At the transition-state theory on r2SCAN+rVV10 level, one Ne atom in amorphous SiO2 of ordinary density, built by bond switching (at one cell's bottleneck, in a ring of 7 Si and 7 O atoms, centred 2.23 Å from the nearest atom of the undisturbed glass, closest contact Ne to O 2.44 Å) (remark: this method missed its lab check on average over such films; the glass is a bond-switching model; uncertain by an order of magnitude or more; this model of silica is too open, and so too permeable) shows a log10 of that cell's dilute-gas permeability in mol/(m s Pa) at 25 °C of -18.6, a log10 of that cell's dilute-gas permeability in mol/(m s Pa) at 200 °C of -16.8, a log10 of that cell's dilute-gas permeability in mol/(m s Pa) at 400 °C of -15.9 and a log10 of that cell's dilute-gas permeability in mol/(m s Pa) at 900 °C of -14.9.